Calculated properties

- three-step thermal ALD of Ir on the Ir(100) surface with sequential Ir(CH2CHCH2)(CO)3, O2 and H2 exposures, doses: 10 Pa for 2 s then 100 Pa for 10 s then 100 Pa for 10 s, with 5 s purges: a mean-field microkinetic model on rev-vdW-DF2 (worse than guessing on published processes) (remark: this model missed its lab check; the precursor already loosens a ligand as it lands; the model has no sink for the precursor's carbon, so any that stays limits growth; unlimited, CVD-like growth from an endless supply of gas, with solid C favoured) net GPC (Ir, 300 °C) 6.7 atoms/nm²